DFT results

Mo2TeBr5 (C2/m) / r2SCAN+D4 / E_f -0.6 eV per atom
TaN (P6/mmm) / r²SCAN / mass density 14.07 g/cc / E_compound − E_competing phases 478 meV atom⁻¹ / atomisation energy per atom 7.25 eV per atom / electronic density of states at the Fermi level N(E_F) 0.10 per eV per atom; vs lab value: density = 14.34 g/cm³ (B35 type); TaN (hexagonal, P-62m): cohesive energy = 7.8 eV per atom (atomization enthalpy at 298 K, thermochemical cycle)
Si2H4O(OH)Cl (P1) / r2SCAN+rVV10 / magnetic moment per atom 0.0 Bohr magnetons per atom
zirconium niobium arsenide (ZrNbAs) (Pnma) / r²SCAN / cell volume per atom 18 Å³/atom
Lu3O4I (P4/mmm) / HSE06 / E_f -3.2 eV per atom
lithium manganese oxide (LiMnO) (I4/mmm) / PBE / cell volume per atom 12 Å³/atom
CaCo4As3 (P4/mmm) / r²SCAN / calculated band gap 0.0 eV
double perovskite LiLa2MoO6 / r²SCAN (remark: the magnetic order is undecided) / maximum local magnetic moment 0.48 Bohr magnetons / magnetic polarization J 0.09 T / FM stabilisation energy against the most favourable competing order 1 meV per magnetic atom
scheelite-type BaWO4 (I41/a) / r2SCAN+rVV10 / shear elastic modulus 27 GPa / Young's modulus (Y) 71 GPa
MnCN2 (P6_3/mmc) / HSE06 / E_f -0.3 eV per atom
magnesium cobalt silicide (MgCoSi) (P4_122), spin-unpolarized / r²SCAN / mass density 4.66 g/cc / atomisation energy per atom 3.92 eV per atom / electronic density of states at the Fermi level N(E_F) 0.691 per eV per atom
iron rhenium nitride (Fe2ReN3) (P-6m2) / r²SCAN / cell volume per atom 10 Å³/atom
iron rhenium oxide (FeReO5) (C2/c) / r2SCAN+U / cell volume per atom 15 Å³/atom
melilite-type Ba2FeGe2O7 / r2SCAN+U / E_f -2.4 eV per atom
potassium samarium oxide (KSmO2) (R-3m) / HSE06 (remark: 4f levels left out) / calculated band gap 5.3 eV
strontium nickel oxide (Sr4Ni3O9) (C2) / r²SCAN / E_f -2.1 eV per atom
FeB-type YPt (Pnma) / r²SCAN / incompressibility 111 GPa
NaAuTe (P63/mmc) / PBE / mass density 6.92 g/cc / E_compound − E_competing phases 1 meV atom⁻¹ / atomisation energy per atom 2.72 eV per atom / electronic density of states at the Fermi level N(E_F) 0.041 per eV per atom
intermetallic MnPt (Pm-3m) / r²SCAN / magnetic moment per atom 0.3 Bohr magnetons per atom
Cs2HgGeO4 (C2) / r2SCAN+rVV10 / mass density 6.47 g/cc / atomisation energy per atom 3.78 eV per atom
Na2GeCl6 (Fm-3m) / r2SCAN+rVV10 / E_f -1.5 eV per atom
cesium holmium fluoride (CsHoF4) (C2/m) / r2SCAN+rVV10 / cell volume per atom 20 Å³/atom
half-Heusler TiRhSb / r2SCAN with spin-orbit coupling / r²SCAN band gap including spin–orbit coupling 0.90 eV
NaNi2TeO6 (C2) / r2SCAN+U / E_f -1.3 eV per atom